DFT results

Compound	Symmetry	System	Method	Remark	CBM effective mass [m₀]
Zr3SiO8	Immm	-	revPBE	-	1.05
rhombohedral ScAlN$_{2}$ (scandium aluminum nitride)	R-3m	+3.6% biaxial strain in (10-10), no Poisson relaxation	DFT (PBE)	-	0.38
hexagonal InGaO$_{3}$	P6$_{3}$/mmc	-	DFT-LDA	-	0.19
cubic MgIr$_{2}$O$_{4}$ (magnesium iridium oxide)	Fd-3m	(001) biaxial strain, ε = +3%	DFT (PBEsol)	doubtful	0.52
SnPtS4	Imma	+4.5% shear strain between [100] and [010]	DFT (PBEsol)	doubtful	0.45
CdI2-type HfS$_{2}$	-	-	DFT (PBE)	-	0.55
tetragonal La$_{2}$GaInO$_{6}$ (lanthanum gallium indium oxide)	P4/mmm	-	DFT-LDA	-	0.63
Na3In2F5	I4/mmm	-	DFT (PBEsol)	doubtful	0.71
CdZnIn4O8	F-43m	-	DFT (PBE)	-	0.16
MgSn5O6	P4mm	-	MS2	-	0.35
monoclinic RbKAu$_{6}$S$_{4}$ (rubidium potassium gold sulfide)	Cm	-1.5% strain applied along the [001] axis	DFT (PBE)	-	0.37
orthorhombic Sr$_{2}$ZrPbO$_{6}$ (strontium zirconium lead oxide)	Amm2	-	vdW-DF	-	0.26